First-principles data

[r2SCAN] CaSrNF [R3m], S replacing F (S_F), 1/13 substitution: lattice constant a = 3.652 Å, lattice constant c = 18.14 Å, mean distance from the doped site to its 6 nearest neighbours = 2.796 Å, change in volume per atom = 2.393 %
[r2SCAN] Ga2CuBa8 [C2/m], K replacing Ba (K_Ba) (next to 1 Cu and 3 Ga), with 6.25% potassium: lattice constant a = 21.20 Å, lattice constant b = 5.684 Å, lattice constant c = 8.090 Å, mean distance from the doped site to its 4 nearest neighbours = 3.710 Å, change in volume per atom = -0.012 %